When a surface Hf atom (bonded to 6 O, and to Cl of the adsorbate; 3.3 Å below the adsorbate-free surface's top heavy atom) beside intact adsorbed BCl3 on amorphous HfO2 surface at a coverage of 6.7 OH per nm² (0.84 nm⁻² coverage) is calculated with r2SCAN ΔSCF on r2SCAN+rVV10 geometries (remark: its lab check passed, but had no case like this; one small patch, and a learned potential made the glass; its calibration, in a metal, may not carry over; a bond of the surface opens; less sure for a transition metal in a compound), the EB(Hf 4f7/2) (adsorbate-free surface E_vac = 0, calibrated to one experimental line) is 20.90 eV.